Calculated properties

Ru(0001), with a quarter layer of O in hcp hollows (2×2), surface Ru atom (bonded to 2 H, O and 9 Ru; 1.1 Å below the adsorbate-free surface's top heavy atom) beside reacted SiH3(NMe2) (split into C2H7NSi (on Ru) and 2 × H (on Ru)), coverage 0.99 per nm² by r²SCAN ΔSCF on r²SCAN+rVV10 geometries (remark: its lab check passed, but had no case like this; other products may be lower) => Ru 3d5/2 core-level binding energy relative to E$_F$ (calibrated against one experimental peak) 279.98 eV, ΔE$_B$(Ru 3d5/2) relative to the substrate line -0.01 eV, ΔBE_initial(Ru 3d5/2) vs. substrate peak 0.10 eV, screening component of the substrate-referenced ruthenium 3d5/2 binding-energy shift -0.11 eV